1. YPt2Si2(100) surface (space group P4/nmm), slab thickness = 4.2 Å: rev-vdW-DF2 (remark: doubtful: it includes the strain energy of another functional's geometry) E_surf 1.60 J m-2
2. FePtNi2(110) surface (space group Pmmm), slab thickness = 4.2 Å: PBEsol E_surf 2.06 J m-2